First-principles data

Calculations on Ta2W3Si10 [C2/m] with r2SCAN yield a formation energy of -0.33 eV/atom. Calculations on ZnPd3O7 [P-1] with HSE06 yield a calculated least direct gap of 2.46 eV. With HSE06, we obtain for HgCd3In2As2S4 [Pm] a net magnetic moment of 0.00 μB/atom. Calculations on Ba2HfTe4 [Pbam] with r2SCAN+rVV10 yield a density of 6.09 g/cm³, an energy above competing phases of 74 meV/atom and a cohesive energy of 4.58 eV/atom. With r2SCAN+rVV10, we obtain for HgTe2 [P-4m2] a volume of 31.6 Å³/atom. Calculations on ordered Sb2Te0.5Se2.5 [R-3m] with r2SCAN+rVV10 yield a bulk modulus of 34 GPa. With r2SCAN, we obtain for Mn4Ni2Al3 [I4/mmm] a bulk modulus of 90 GPa. Calculations on PdGeO4 [Cmmm] with HSE06 yield a calculated least direct gap of 0.83 eV.